Computed values

Q: What does hybrid DFT (HSE06) give for Mg2InN in Pmmn?
A: The volumetric mass density is 4.40 g/cc and the decomposition energy ΔEd (compound minus competing phases) is 59 meV atom⁻¹.

Q: What does DFT (r2SCAN) give for AgAl3As2Te2 in P-4m2?
A: The volumetric mass density is 4.64 g/cc, the decomposition energy ΔEd (compound minus competing phases) is 34 meV atom⁻¹ and the E_coh is 3.49 eV atom⁻¹.

Q: What does DFT (r2SCAN) give for CaRhIn4 in Pmma?
A: The volumetric mass density is 7.24 g/cc, the decomposition energy ΔEd (compound minus competing phases) is -7 meV atom⁻¹, the E_coh is 3.37 eV atom⁻¹ and the total density of states (TDOS) at EF is 0.21 per eV per atom.

Task: estimate the DFT (r2SCAN) result for TaNbO4 in C2/m.
Answer: volumetric mass density 6.90 g/cc, decomposition energy ΔEd (compound minus competing phases) 59 meV atom⁻¹ and E_coh 7.08 eV atom⁻¹